ordered Zr₀.₅Ti₀.₅Br in P3m1, No. 156 was studied in PBE+D3(BJ), where its DOS within ~0.2 eV of EF equals 0.603 states/eV per atom and its Fermi velocity averaged over the Fermi surface equals 1.837 10⁵ m/s.